DFT results

When an erbium dopant on a silicon site (Er$_{Si}$) in beta-trisilicon tetranitride (P6$_{3}$/m) (charge state -1, free-carrier scattering neglected, defect concentration 1 × 10²⁰ cm⁻³, directionally averaged) is calculated with HSE06 (partly with r2SCAN force constants) + T-matrix and Boltzmann transport (remark: the same calculation in r2SCAN missed its lab check on dopants that give free carriers; the defect's scattering is probably a little low; this method makes the pure crystal's conductivity far too high), the defect-induced thermal resistivity at room temperature is 15 m K/kW.